DFT results

At the RPBE at r²SCAN's lattice level, B on Ga's site next to interstitial N in wurtzite GaN (P63mc) (charge -1, Cs symmetry) shows a length of the shortest N–B bond at the defect center of 1.452 Å.